Compound, Symmetry, Theory, Product of resistivity and electron mean free path along the least favourable axis [×10⁻¹⁶ Ω m²]
ZrY3Sb4, "P2/c, monoclinic", r2SCAN+rVV10, 29.0